Calculated properties

| Compound | Symmetry | Functional | Mean atomic volume [Å³/atom] |
|---|---|---|---|
| uranium rhenium silicide U₂Re₃Si₅ | P4/mnc, #128 | DFT (r2SCAN) | 16.5 |